Simulation summary

According to scalar-relativistic Hartree-Fock, the isolated neutral Mn–Hg diatomic system (lowest state found, E(AB) − E(A) − E(B)) (remark: not checked against measurements) has an interaction energy (0.3 Å apart) of 10981.8 eV, an interaction energy (0.35 Å apart) of 7278.8 eV, an interaction energy (0.4 Å apart) of 4947.0 eV, an interaction energy (0.45 Å apart) of 3483.7 eV, an interaction energy (0.5 Å apart) of 2523.8 eV and an interaction energy (0.6 Å apart) of 1376.5 eV. At the scalar-relativistic ωB97M-V level, the isolated neutral Rb–Te diatomic system (lowest state found, E(AB) − E(A) − E(B)) (remark: not checked against measurements) shows an interaction energy (2.2 Å apart) of 2.141 eV, an interaction energy (2.4 Å apart) of -0.076 eV and an interaction energy (2.6 Å apart) of -1.252 eV. According to scalar-relativistic ωB97M-V, the isolated neutral Fe–Ga diatomic system (lowest state found, E(AB) − E(A) − E(B)) (remark: not checked against measurements) has an interaction energy (2 Å apart) of -0.122 eV and an interaction energy (2.2 Å apart) of -0.843 eV. According to scalar-relativistic MP2, the isolated neutral Na–W diatomic system (lowest state found, E(AB) − E(A) − E(B)) (remark: not checked against measurements) has an interaction energy (0.7 Å apart) of 366.4 eV and an interaction energy (0.8 Å apart) of 222.7 eV. According to scalar-relativistic PBE0, the isolated neutral I–Cs diatomic system (lowest state found, E(AB) − E(A) − E(B)) (remark: not checked against measurements) has an interaction energy (0.8 Å apart) of 815.3 eV, an interaction energy (0.9 Å apart) of 528.7 eV, an interaction energy (1 Å apart) of 349.4 eV, an interaction energy (1.1 Å apart) of 238.1 eV, an interaction energy (1.2 Å apart) of 166.7 eV and an interaction energy (1.3 Å apart) of 118.8 eV. At the scalar-relativistic MP2 level, the isolated neutral H–Cs diatomic system (lowest state found, E(AB) − E(A) − E(B)) (remark: not checked against measurements; less sure, as one determinant describes the pair poorly) shows an interaction energy (0.3 Å apart) of 497.7 eV. According to scalar-relativistic PBE0, the isolated neutral Mo–Pd diatomic system (lowest state found, E(AB) − E(A) − E(B)) (remark: not checked against measurements) has an interaction energy (1.3 Å apart) of 45.29 eV, an interaction energy (1.4 Å apart) of 27.82 eV, an interaction energy (1.5 Å apart) of 17.05 eV, an interaction energy (1.6 Å apart) of 10.47 eV, an interaction energy (1.8 Å apart) of 3.048 eV and an interaction energy (2 Å apart) of 0.079 eV. At the scalar-relativistic r²SCAN level, the isolated neutral Nb–Mo diatomic system (lowest state found, E(AB) − E(A) − E(B)) (remark: not checked against measurements) shows an interaction energy (0.7 Å apart) of 841.6 eV, an interaction energy (0.8 Å apart) of 509.4 eV, an interaction energy (0.9 Å apart) of 303.5 eV, an interaction energy (1 Å apart) of 179.6 eV, an interaction energy (1.1 Å apart) of 106.0 eV and an interaction energy (1.2 Å apart) of 61.73 eV. At the scalar-relativistic MP2 level, the isolated neutral In–W diatomic system (lowest state found, E(AB) − E(A) − E(B)) (remark: not checked against measurements; lacks spin-orbit coupling, which matters here; less sure, as one determinant describes the pair poorly) shows an interaction energy (1.8 Å apart) of 9.258 eV. At the scalar-relativistic MP2 level, the isolated neutral Ar–Tc diatomic system (lowest state found, E(AB) − E(A) − E(B)) (remark: not checked against measurements) shows an interaction energy (0.7 Å apart) of 496.1 eV, an interaction energy (0.8 Å apart) of 306.7 eV, an interaction energy (0.9 Å apart) of 187.7 eV, an interaction energy (1 Å apart) of 118.4 eV, an interaction energy (1.1 Å apart) of 76.72 eV and an interaction energy (1.2 Å apart) of 51.13 eV. At the scalar-relativistic LDA level, an isolated pair of neutral P and Cl atoms (lowest electronic state found, relative to the separate atoms) (remark: not checked against measurements) shows an interaction energy (1 Å apart) of 70.39 eV, an interaction energy (1.1 Å apart) of 43.61 eV, an interaction energy (1.2 Å apart) of 25.52 eV, an interaction energy (1.3 Å apart) of 13.76 eV, an interaction energy (1.4 Å apart) of 6.277 eV and an interaction energy (1.5 Å apart) of 1.608 eV. At the scalar-relativistic Hartree-Fock level, the isolated neutral Ge–I diatomic system (lowest state found, E(AB) − E(A) − E(B)) (remark: not checked against measurements) shows an interaction energy (2.2 Å apart) of -0.820 eV. According to scalar-relativistic r²SCAN, the isolated neutral Sn–Au diatomic system (lowest state found, E(AB) − E(A) − E(B)) (remark: not checked against measurements) has an interaction energy (1.5 Å apart) of 35.16 eV, an interaction energy (1.6 Å apart) of 21.39 eV, an interaction energy (1.8 Å apart) of 6.544 eV, an interaction energy (2 Å apart) of 0.318 eV, an interaction energy (2.2 Å apart) of -2.121 eV and an interaction energy (2.4 Å apart) of -2.889 eV. According to scalar-relativistic MP2, the isolated neutral Ca–Zr diatomic system (lowest state found, E(AB) − E(A) − E(B)) (remark: not checked against measurements; less sure, as one determinant describes the pair poorly) has an interaction energy (2.2 Å apart) of 1.393 eV and an interaction energy (2.4 Å apart) of 0.859 eV. At the scalar-relativistic MP2 level, the isolated neutral K–Rh diatomic system (lowest state found, E(AB) − E(A) − E(B)) (remark: not checked against measurements; far from CCSD(T), as second order isn't enough) shows an interaction energy (1.4 Å apart) of 15.40 eV, an interaction energy (1.5 Å apart) of 8.474 eV and an interaction energy (1.6 Å apart) of 4.108 eV. At the scalar-relativistic PBE0 level, an isolated pair of neutral Ti and Sr atoms (lowest electronic state found, relative to the separate atoms) (remark: not checked against measurements) shows an interaction energy (2 Å apart) of 2.346 eV, an interaction energy (2.2 Å apart) of 1.059 eV, an interaction energy (2.4 Å apart) of 0.424 eV and an interaction energy (2.6 Å apart) of 0.131 eV. According to scalar-relativistic MP2, the isolated neutral Li–Ta diatomic system (lowest state found, E(AB) − E(A) − E(B)) (remark: not checked against measurements; lacks spin-orbit coupling, which matters here) has an interaction energy (1.3 Å apart) of 7.825 eV, an interaction energy (1.4 Å apart) of 5.303 eV, an interaction energy (1.5 Å apart) of 3.723 eV, an interaction energy (1.6 Å apart) of 2.700 eV, an interaction energy (1.8 Å apart) of 1.301 eV and an interaction energy (2 Å apart) of 0.218 eV. According to scalar-relativistic r²SCAN, the isolated neutral Sn–W diatomic system (lowest state found, E(AB) − E(A) − E(B)) (remark: not checked against measurements) has an interaction energy (0.9 Å apart) of 446.1 eV and an interaction energy (1 Å apart) of 282.0 eV. At the scalar-relativistic ωB97M-V level, an isolated pair of neutral H and Ga atoms (lowest electronic state found, relative to the separate atoms) (remark: not checked against measurements) shows an interaction energy (0.6 Å apart) of 39.95 eV, an interaction energy (0.7 Å apart) of 23.82 eV, an interaction energy (0.8 Å apart) of 13.86 eV, an interaction energy (0.9 Å apart) of 7.504 eV, an interaction energy (1 Å apart) of 3.418 eV and an interaction energy (1.1 Å apart) of 0.800 eV. At the scalar-relativistic ωB97M-V level, an isolated pair of neutral Ne and Sn atoms (lowest electronic state found, relative to the separate atoms) (remark: not checked against measurements) shows an interaction energy (1.8 Å apart) of 2.678 eV, an interaction energy (2 Å apart) of 1.215 eV, an interaction energy (2.2 Å apart) of 0.545 eV, an interaction energy (2.4 Å apart) of 0.232 eV, an interaction energy (2.6 Å apart) of 0.086 eV and an interaction energy (2.8 Å apart) of 0.021 eV. According to scalar-relativistic r²SCAN, the isolated neutral Al–Bi diatomic system (lowest state found, E(AB) − E(A) − E(B)) (remark: not checked against measurements; lacks spin-orbit coupling, which matters here) has an interaction energy (1 Å apart) of 136.8 eV, an interaction energy (1.1 Å apart) of 88.57 eV, an interaction energy (1.2 Å apart) of 58.48 eV, an interaction energy (1.3 Å apart) of 39.09 eV, an interaction energy (1.4 Å apart) of 26.20 eV and an interaction energy (1.5 Å apart) of 17.43 eV. At the scalar-relativistic LDA level, the isolated neutral Na–Sn diatomic system (lowest state found, E(AB) − E(A) − E(B)) (remark: not checked against measurements; the basis may hold a barely bound electron too tightly) shows an interaction energy (0.2 Å apart) of 9909.5 eV. According to scalar-relativistic LDA, the isolated neutral Li–Mg diatomic system (lowest state found, E(AB) − E(A) − E(B)) (remark: not checked against measurements) has an interaction energy (1.2 Å apart) of 8.459 eV, an interaction energy (1.3 Å apart) of 6.574 eV, an interaction energy (1.4 Å apart) of 5.164 eV, an interaction energy (1.5 Å apart) of 4.058 eV, an interaction energy (1.6 Å apart) of 3.170 eV and an interaction energy (1.8 Å apart) of 1.886 eV. At the scalar-relativistic LDA level, the isolated neutral Ag–Hg diatomic system (lowest state found, E(AB) − E(A) − E(B)) (remark: not checked against measurements) shows an interaction energy (0.9 Å apart) of 481.6 eV, an interaction energy (1 Å apart) of 307.0 eV, an interaction energy (1.1 Å apart) of 198.9 eV, an interaction energy (1.2 Å apart) of 130.2 eV, an interaction energy (1.3 Å apart) of 85.48 eV and an interaction energy (1.4 Å apart) of 56.24 eV.